DFT results

Q: What does DFT-r2SCAN give for K₂MnS₂ (Ibam, orthorhombic) (uniaxial ε_[100] = +1.5%, ε⊥ = 0)?
A: The mean nearest-neighbour distance is 2.741 Å, the shortest S nearest-neighbour distance is 2.446 Å and the d_max from S to its first coordination shell is 2.446 Å.

Q: What does DFT-r2SCAN give for ZrScTi2Ni8In4 (I4/mmm) (on the lattice of ZrScTi2Ni8Al4)?
A: The mean nearest-neighbour distance is 2.553 Å and the first-shell ⟨d⟩ at the In site is 2.687 Å.

Task: estimate the DFT-r2SCAN result for Pd3Si4 (R-3m) (+2.4% biaxial strain in the (0001) plane, other dimensions held).
Answer: mean nearest-neighbour distance 2.507 Å, shortest Si nearest-neighbour distance 2.453 Å and d_max from Si to its first coordination shell 2.654 Å

Task: estimate the DFT-r2SCAN result for SrRhNiBiSb (P4/nmm, tetragonal) (strained +2.25% in shear between [100] and [001]).
Answer: mean nearest-neighbour distance 2.736 Å, shortest Bi nearest-neighbour distance 2.680 Å and d_max from Bi to its first coordination shell 2.706 Å

Q: What does DFT-PBEsol give for Na₂Fe₂OSe₂ (I4/mmm, tetragonal) (collinear uudd ordering)?
A: The mean nearest-neighbour distance is 2.350 Å.

Q: What does r2SCAN+D3(BJ) give for CdGa₂SiO₆ (P6̄m2, hexagonal) (in the ZnGa₂SiO₆ lattice)?
A: The mean nearest-neighbour distance is 1.812 Å and the mean bond length between the Cd site and its 3 nearest neighbours is 1.805 Å.

Task: estimate the DFT-r2SCAN result for Ni2SnSb (P-6m2) (+2.25% biaxial strain in the (11-20) plane, other dimensions held).
Answer: mean nearest-neighbour distance 2.595 Å, shortest Sb nearest-neighbour distance 2.626 Å and d_max from Sb to its first coordination shell 2.638 Å

Task: estimate the DFT-r2SCAN result for TiMoTaC₃ (P3m1, trigonal) (uniaxial ε_[0001] = -3%, ε⊥ = 0).
Answer: mean nearest-neighbour distance 2.164 Å, shortest Mo nearest-neighbour distance 2.167 Å and d_max from Mo to its first coordination shell 2.178 Å

Task: estimate the DFT-r2SCAN result for L10 TiRh (strained +3% in shear between [100] and [001]).
Answer: mean nearest-neighbour distance 2.661 Å, shortest Ti nearest-neighbour distance 2.661 Å and d_max from Ti to its first coordination shell 2.950 Å

Task: estimate the DFT-r2SCAN result for Zn₃InBiSe₆ (R3, rhombohedral) (in the Zn₃TlInSe₆ lattice).
Answer: mean nearest-neighbour distance 2.490 Å and mean bond length between the Bi site and its 4 nearest neighbours 2.809 Å

Task: estimate the DFT-r2SCAN result for CaB₄O₇ (calcium tetraborate) (Cmcm, orthorhombic) ((001) biaxial strain, ε∥ = +3.6%, ε⊥ = 0).
Answer: mean nearest-neighbour distance 1.529 Å, shortest B nearest-neighbour distance 1.398 Å and d_max from B to its first coordination shell 1.814 Å

Q: What does DFT-r2SCAN give for Ti₆MoFe (I4/mmm, tetragonal) (uniaxial ε_[001] = +2.25%, ε⊥ = 0)?
A: The mean nearest-neighbour distance is 2.700 Å, the shortest Mo nearest-neighbour distance is 2.631 Å and the d_max from Mo to its first coordination shell is 2.631 Å.

Q: What does DFT-r2SCAN give for Sc₃SnO₂ (P6₃/mmc, hexagonal) (in the Sc₃SnN₂ lattice)?
A: The mean nearest-neighbour distance is 2.386 Å and the mean bond length between the O site and its 6 nearest neighbours is 2.268 Å.

Task: estimate the DFT-PBEsol result for OsTlBr₆ (R3̄m, rhombohedral) (in the OsTlCl₆ lattice).
Answer: mean nearest-neighbour distance 2.528 Å and first-shell ⟨d⟩ at the Br site 2.417 Å

Task: estimate the DFT-HSE06 result for PbZrO₃ (PZO) (R3̄c, rhombohedral) (in the CaZrO₃ lattice).
Answer: mean nearest-neighbour distance 2.136 Å and mean bond length between the Pb site and its 3 nearest neighbours 2.465 Å

Q: What does DFT-r2SCAN give for Li₆LaSc (P4/mmm, tetragonal) (in the Mg₆LaSc lattice)?
A: The mean nearest-neighbour distance is 3.115 Å and the first-shell ⟨d⟩ at the Li site is 3.357 Å.

Q: What does DFT-r2SCAN give for BaSr₃Zr₄O₁₂ (P4̄2m, tetragonal) ((001) biaxial strain, ε∥ = +1%, ε⊥ = 0)?
A: The mean nearest-neighbour distance is 2.220 Å, the shortest Zr nearest-neighbour distance is 2.081 Å and the d_max from Zr to its first coordination shell is 2.116 Å.

Q: What does DFT-r2SCAN give for CoAl₃ (P6₃/mmc, hexagonal) (uniaxial ε_[0001] = +2.25%, ε⊥ = 0)?
A: The mean nearest-neighbour distance is 2.447 Å, the shortest Al nearest-neighbour distance is 2.376 Å and the d_max from Al to its first coordination shell is 2.717 Å.

Q: What does DFT-r2SCAN give for TiReCo₄ (F4̄3m, cubic) (in the TiMnCo₄ lattice)?
A: The mean nearest-neighbour distance is 2.480 Å and the mean bond length between the Re site and its 16 nearest neighbours is 2.787 Å.

Task: estimate the DFT-r2SCAN result for Sn₄Se₅ (I4/m, tetragonal) (strained +3% in shear between [100] and [001]).
Answer: mean nearest-neighbour distance 2.807 Å, shortest Sn nearest-neighbour distance 2.801 Å and d_max from Sn to its first coordination shell 3.003 Å

Task: estimate the DFT-HSE06 result for monoclinic indium germanate (-2.4% biaxial strain parallel to (100)) (remark: doubtful: two programs disagree under PBEsol).
Answer: mean nearest-neighbour distance 1.802 Å, shortest O nearest-neighbour distance 1.719 Å and d_max from O to its first coordination shell 1.741 Å

Task: estimate the DFT-PBEsol result for Co₄RhNiAl₆ (Imm2, orthorhombic) (uniaxial ε_[001] = +1%, ε⊥ = 0).
Answer: mean nearest-neighbour distance 2.460 Å, shortest Rh nearest-neighbour distance 2.504 Å and d_max from Rh to its first coordination shell 2.884 Å

Task: estimate the DFT-r2SCAN result for Ni₃AuSn₂ (P6₃/mmc, hexagonal) ((0001) biaxial strain, ε∥ = +1.5%, ε⊥ = 0).
Answer: mean nearest-neighbour distance 2.612 Å, shortest Ni nearest-neighbour distance 2.589 Å and d_max from Ni to its first coordination shell 2.657 Å

Task: estimate the DFT-r2SCAN result for Ca₂GaTe₄ (P2₁/m, monoclinic) (in the Ba₂GaTe₄ lattice).
Answer: mean nearest-neighbour distance 2.827 Å